Simulation summary

Zr3Pd2Zn7 (C2/m), neutral Pd vacancy, 36-atom cell, from the pure elements / hybrid DFT (HSE06) (remark: doubtful: it includes the strain energy of another functional's geometry) / defect formation energy 1.93 eV
copper(I) tetracyanoborate (CuBC4N4) (P-43m, no. 215) / DFT-LDA / calculated widest gap near the Fermi level 3.390 eV / calculated gap between filled and empty levels 3.390 eV
CaCu2O3 (Pmmn), Au substituting for Cu, 1 in 16 / DFT (r2SCAN) / lattice constant a 4.164 Å / lattice constant b 9.973 Å / lattice constant c 3.576 Å / mean distance from the doped site to its 4 nearest neighbours 2.064 Å / change in volume per atom 1.403 %
CdZn4S3Te2 (Imm2, no. 44), (010) facet, 8.1 Å film / r²SCAN+D3(BJ) / electron affinity 3.71 eV
TaNiSi (R-3m, no. 166), germanium replacing silicon (GeSi), 1 in 8 / r²SCAN-L (remark: doubtful: it includes the strain energy of another functional's geometry) / substitution energy 0.40 eV
PoBiBr (P3m1, no. 156) / PET-MAD-S 1.6+D3(BJ) (machine-learned potential) (remark: without LO-TO splitting) / top optical phonon 142 cm⁻¹
Y2CuSe (R-3m), La substituting for Y, 1 in 14 / hybrid DFT (HSE06) / density of states within about 0.4 eV of the Fermi level 0.591 states/eV per atom
Pd2Te (I4/mmm, no. 139), (001) facet, 16.5 Å film / DFT (r2SCAN) / density of states within about 0.2 eV of the Fermi level 0.523 states/eV per atom
SrCa2Al, (110) film, about 8 Å thick (on the ordered crystal's own axes) / hybrid DFT (HSE06) / calculated band gap 0.00 eV
Cd7HgS6Te2 (P3m1, no. 156), neutral sulfur vacancy (VS) (site 2 of 6), 48-atom cell, from the pure elements / DFT (r2SCAN) / defect formation energy 3.01 eV
BaRh2GaAs (I4mm, no. 107), phosphorus replacing arsenic (PAs), 1 in 5 / DFT (r2SCAN) / density of states within about 0.4 eV of the Fermi level 0.305 states/eV per atom
L12 DyAl3 / SevenNet-l3i5 (machine-learned potential) / energy of formation -0.44 eV per atom